DFT results

ramsdellite TiO2, Te_Ti center, 1 out of 16 by optB88-vdW -> theoretical widest gap near the Fermi level 1.849 eV, theoretical gap between filled and empty levels 1.849 eV [observed: undoped TiO2 (phase not stated): band gap 3.2 eV]